Calculated properties

- Nb$_3$W$_5$ (Im-3m): DFT-PBEsol bulk modulus K 268 GPa
- Ca$_3$AsBrCl$_2$ (P4/mmm): vdW-DF2 atomic volume 30 Å³ per atom
- α-quartz SiO$_2$ (P3$_2$21): DFT (LDA) ε$_s$ 5; vs observed: static permittivity 4.6 (quartz, at 1 kHz)
- PdPt2TeS5 (Cm): vdW-DF-cx atomic volume 19 Å³ per atom
- YInSe$_3$ (P2$_1$/m): rev-vdW-DF2 average electron effective mass 0.21 m_0
- ordered Cs$_{0.75}$Rb$_{0.25}$Sr$_{0.5}$Ca$_{0.5}$As (Fmm2): r2SCAN+D3(BJ) average electron effective mass 0.25 m_0
- Li$_3$Te (Pm-3m), on the lattice of Ag3Te: DFT-PBEsol (remark: doubtful) avg. Fermi velocity v$_F$ 7.296 10⁵ m/s
- antifluorite Mg$_2$C: DFT (LDA) (remark: doubtful: the pseudopotential, basis or grid may have caused an error) formation energy from the elements 0.6 eV atom⁻¹
- hcp Fe (P6$_3$/mmc), +0.75% biaxial strain in the (11-20) plane: DFT-r2SCAN (remark: without LO-TO splitting) highest phonon wavenumber at q = 0 (without LO–TO splitting) 323 cm^-1
- Mg4ZnSe5 (R3m): DFT-r2SCAN formation energy from the elements -1.3 eV atom⁻¹
- IrSi$_2$ (Cmce): vdW-DF2 density of states within about 0.4 eV of the Fermi energy 0.330 states/eV per atom
- Cu2ZrAs2 (P-3m1): DFT (LDA) atomic volume 16 Å³ per atom
- As$_3$BN$_4$ (P-43m), on the lattice of In3BN4: SOGGA density of states within about 0.2 eV of the Fermi energy 0.563 states/eV per atom
- Pt2NiSi6 (P-3m1): SevenNet-l3i5 (machine-learned potential) G$_{Hill}$ 14.99 GPa, aggregate Young's modulus Y (VRH) 43.42 GPa, second-order elastic constant C$_{11}$ 159.8 GPa, second-order elastic constant C$_{12}$ 115.0 GPa, second-order elastic constant C$_{13}$ 133.8 GPa, second-order elastic constant C$_{33}$ 178.4 GPa
- V4CrFe (P4/mmm): DFT-r2SCAN (remark: without LO-TO splitting) highest phonon wavenumber at q = 0 (without LO–TO splitting) 347 cm^-1
- In$_2$Ga$_3$AlAs$_6$ (P-4m2): PET-MAD-S 1.6 (machine-learned potential) atomic volume 25 Å³ per atom